Simulation summary

crystal & symmetry & functional & remark & mixing enthalpy with respect to P42/mnm SiO$_2$ and P42/mnm SnO$_2$ [meV per atom] \\
\hline
SnSi$_3$O$_8$ & Immm, #71 & rigid-ion Morse (force field) & doubtful: the cell and its end members may not have kept one structure & 88.09 \\